Calculated properties

- Nb6Mo6Pb2SiGe (space group R3): WC (remark: doubtful: it includes the strain energy of another functional's geometry) enthalpy of mixing ΔH_mix from the R3 end members Nb₃Mo₃PbGe and Nb₃Mo₃PbSi -0.975 meV atom⁻¹